First-principles data

Ca15CdGe16O48 [Cm]
functional: r²SCANh
enthalpy of formation: -2.4 eV atom⁻¹

RbAg₃Ge₂ [Pmmn]
functional: r2SCAN meta-GGA
total magnetic moment per atom: 0.0 μB/atom

L12 Cu₃Ag(221) slab
functional: r2SCAN meta-GGA
E_vac − EF: 4.5 eV

LiCaAlN₂ [P2₁/c]
functional: r2SCAN meta-GGA
cell volume per atom: 11 Å^3/atom

Al2S3 [R-3m]
functional: vdW-DF-cx
cell volume per atom: 18 Å^3/atom

ordered MgSe₀.₇₅S₀.₂₅(112̄0) slab [R3m]
functional: r2SCAN meta-GGA
γ_surf: 0.6 J/m^2

HoZnIn [P6₃/mmc]
functional: r2SCAN meta-GGA
cell volume per atom: 22 Å^3/atom

tin dioxide [Pbcn]
functional: r2SCAN meta-GGA
B0: 196 GPa
experimental value: SnO2 (rutile, P42/mnm): bulk modulus = 218 GPa (K' assumed 7)